Computed values

Within DFT (r2SCAN), the 193Ir Mössbauer spectrum of NaBaIr (R-3m, no. 166) is found to have an isomer shift against Ir metal (Ir) of 2.30 mm/s.
The 193Ir Mössbauer spectrum of HfIrAl2 (Cmcm, no. 63) was studied in DFT (r2SCAN), where its isomer shift against Ir metal (Ir) equals 1.16 mm/s.
Within DFT (r2SCAN), the 193Ir Mössbauer spectrum of Y2Ir2Ga (Immm) is found to have an isomer shift against Ir metal (Ir) of 1.19 mm/s.
The 193Ir Mössbauer spectrum of YNb2Ir2 (I4/mmm, no. 139) was studied in DFT (r2SCAN), where its isomer shift against Ir metal (Ir) equals 2.76 mm/s.
Within DFT (r2SCAN), the 193Ir Mössbauer spectrum of Hf2IrPt5 (Pbam, no. 55) is found to have an isomer shift against Ir metal (Ir) of -0.19 mm/s.
The 193Ir Mössbauer spectrum of CrRh6Ir (P4/mmm, no. 123) was studied in DFT (r2SCAN), where its isomer shift against Ir metal (Ir) equals 0.77 mm/s.
The 193Ir Mössbauer spectrum of CaYIr2Ge4 (Immm, no. 71) was studied in DFT (r2SCAN), where its isomer shift against Ir metal (Ir) equals 0.27 mm/s.
Within DFT (r2SCAN), the 193Ir Mössbauer spectrum of Hf2Ta2Ir (I4/mmm, no. 139) is found to have an isomer shift against Ir metal (Ir) of 1.27 mm/s.
Within DFT (r2SCAN), the 193Ir Mössbauer spectrum of MgTaIrZn (F-43m, no. 216) is found to have an isomer shift against Ir metal (Ir) of 1.53 mm/s and a quadrupole splitting (Ir) of 0.00 mm/s.
Within DFT (r2SCAN), the 193Ir Mössbauer spectrum of BaIrZn2In (P4/mmm, no. 123) is found to have an isomer shift against Ir metal (Ir) of 0.15 mm/s.
The 193Ir Mössbauer spectrum of V8Cr2Ir (C2/m, no. 12) was studied in DFT (r2SCAN), where its isomer shift against Ir metal (Ir) equals 2.29 mm/s.
The 193Ir Mössbauer spectrum of CuIrTeO6 (C2/c, no. 15) was studied in DFT (r2SCAN), where its isomer shift against Ir metal (Ir) equals -0.77 mm/s.
Within DFT (r2SCAN), the 193Ir Mössbauer spectrum of Fe14IrGe (Cmmm) is found to have an isomer shift against Ir metal (Ir) of 0.93 mm/s.
The 193Ir Mössbauer spectrum of Sr3Ir4In4 (I-43m, no. 217) was studied in DFT (r2SCAN), where its isomer shift against Ir metal (Ir) equals -0.22 mm/s.
Within DFT (r2SCAN), the 193Ir Mössbauer spectrum of Sc2Ir2Zn (C2/c, no. 15) is found to have an isomer shift against Ir metal (Ir) of 1.81 mm/s.
Within r2SCAN+rVV10, the 193Ir Mössbauer spectrum of BaSrIr2Si2 (P4mm) is found to have an isomer shift against Ir metal (Ir) of -0.01 mm/s.